Computed values

Task: estimate the r2SCAN result for tetragonal Nb2W3Mo4 (112) (I4/mmm).
Answer: γ_surf 3.22 J/m^2

Task: estimate the r2SCAN+rVV10 result for La2Cu2Al (P4/mbm).
Answer: bulk modulus K 64 GPa

Task: estimate the r2SCAN result for Fe5Ni4 (I4/mmm).
Answer: average energy of a set of vacancies 1.68 eV

Task: estimate the r2SCAN result for the (105) surface of tetragonal gadolinium oxytelluride (Gd2O2Te) (I4/mmm).
Answer: γ_surf 0.84 J/m^2